DFT-r2SCAN predicts that half-Heusler RuVSb (remark: signs depend on the cell's orientation) has a d14 coefficient of -52.0 pC/N.
DFT-r2SCAN gives RePbO₄Cl (space group Pmn2₁, No. 31) (remark: signs depend on the cell's orientation) a d15 coefficient of 49.9 pC/N, a d24 coefficient of 18.5 pC/N, a d31 coefficient of 4.9 pC/N, a d32 coefficient of -4.3 pC/N and a d33 coefficient of 60.4 pC/N.
r²SCAN+U and HSE06 gives MnCrTiP₃O₁₂ (space group R3c, No. 161) (remark: signs depend on the cell's orientation) a d15 coefficient of -1.5 pC/N, a d22 coefficient of 0.4 pC/N, a d31 coefficient of -0.1 pC/N and a d33 coefficient of -0.5 pC/N.
DFT-r2SCAN predicts that zinc-blende magnesium sulphide (remark: signs depend on the cell's orientation) has a d14 coefficient of 9.4 pC/N.